With r2SCAN, we obtain for Cu2BaSiSeS3 (space group P1) (remark: signs depend on the cell's orientation) a linear electrooptic coefficient r32 (ionic term) of 0.69 pm/V, a linear electrooptic coefficient r22 (ionic term) of -0.31 pm/V, a linear electrooptic coefficient r53 (ionic term) of 0.80 pm/V, a linear electrooptic coefficient r43 (ionic term) of 0.12 pm/V, a linear electrooptic coefficient r31 (ionic term) of 0.36 pm/V and a linear electrooptic coefficient r61 (ionic term) of -0.36 pm/V.